DFT results

r2SCAN+rVV10 run on tetragonal Bi₂OS₂ (001) on top of cubic gallium antimonide (100) finished: ideal work of separation (W_sep) = 0.386 J/m^2, minimum interfacial distance = 2.54 Å, interfacial dipole energy = -0.357 eV
r2SCAN+rVV10 run on gallium selenide (0001) (P6₃/mmc) on top of rhombohedral alumina (0001) finished: ideal work of separation (W_sep) = 0.389 J/m^2, minimum interfacial distance = 2.85 Å, interfacial dipole energy = -0.476 eV
r2SCAN+rVV10 run on cubic iron (100) on top of L12 TmIn₃ (100) finished: ideal work of separation (W_sep) = 2.35 J/m^2, minimum interfacial distance = 2.67 Å, contact potential difference Φ(Fe) − Φ(TmIn₃) = -0.481 eV
r2SCAN+rVV10 run on Pmmn CuTe(001) on Fm-3m Cu(111), fit 3 finished: ideal work of separation (W_sep) = 1.02 J/m^2, minimum interfacial distance = 2.57 Å, contact potential difference Φ(CuTe) − Φ(Cu) = -0.363 eV
r2SCAN+rVV10 run on orthorhombic V₃B₄ (110) on top of rock-salt niobium nitride (100) finished: ideal work of separation (W_sep) = 3.86 J/m^2, minimum interfacial distance = 2.10 Å, contact potential difference Φ(V₃B₄) − Φ(NbN) = 1.69 eV
r2SCAN+rVV10 run on I4/mmm MoSi2(001) on I4/mmm WSi2(001) finished: ideal work of separation (W_sep) = 5.71 J/m^2, minimum interfacial distance = 2.61 Å, contact potential difference Φ(MoSi₂) − Φ(WSi₂) = 0.00116 eV
r2SCAN+rVV10 run on wurtz-stannite AgCd₂GaS₄ (110) on top of hexagonal tungsten disulfide (0001) finished: ideal work of separation (W_sep) = 0.247 J/m^2, minimum interfacial distance = 3.10 Å, interfacial dipole energy = 0.127 eV
r2SCAN+rVV10 run on orthorhombic LaRh (010) on top of tetragonal barium calcium tungstate (112) (remark: this method failed a lab check: work of separation) finished: ideal work of separation (W_sep) = 1.13 J/m^2
r2SCAN+rVV10 run on bcc chromium (110) on top of zinc-blende boron nitride (110) (remark: this method failed a lab check: work of separation) finished: ideal work of separation (W_sep) = 2.97 J/m^2
r2SCAN+rVV10 run on rhombohedral KYS₂ (10-14) on top of cubic gallium arsenide (110) finished: ideal work of separation (W_sep) = 0.528 J/m^2, minimum interfacial distance = 2.43 Å, interfacial dipole energy = -1.36 eV
r2SCAN+rVV10 run on scheelite zirconium germanate (112) on top of cubic rubidium hexachlorotellurate (111), fit 2 finished: ideal work of separation (W_sep) = 0.421 J/m^2, minimum interfacial distance = 2.75 Å, interfacial dipole energy = 1.19 eV
r2SCAN+rVV10 run on copper (001) deposited on hafnium oxide (111) (baddeleyite type) (remark: this method failed a lab check: a work of adhesion's change between two substrates) finished: separation work = 1.05 J/m^2, adhesion work (no more than twice the surface energy of the metal) = 1.05 J/m^2, angle of contact = 119 degrees
r2SCAN+rVV10 run on tin (100) deposited on β-YF3-structured yttrium fluoride (111) (remark: this method failed a lab check: a work of adhesion's change between two substrates) finished: separation work = 0.320 J/m^2, adhesion work (no more than twice the surface energy of the metal) = 0.319 J/m^2, angle of contact = 118 degrees
r2SCAN+rVV10 run on hexagonal boron nitride (0001) on top of thortveitite-type indium disilicate (110) finished: ideal work of separation (W_sep) = 0.348 J/m^2, minimum interfacial distance = 2.74 Å, interfacial dipole energy = -0.354 eV
r2SCAN+rVV10 run on cubic magnesium selenide (100) on top of orthorhombic antiperovskite Ba₃GeO (010) finished: ideal work of separation (W_sep) = 0.703 J/m^2, minimum interfacial distance = 1.93 Å, interfacial dipole energy = 1.31 eV
r2SCAN+rVV10 run on hexagonal zinc oxide (11-20) on top of kesterite-type CZTS (100), fit 2 finished: ideal work of separation (W_sep) = 0.737 J/m^2, minimum interfacial distance = 1.89 Å, interfacial dipole energy = 0.400 eV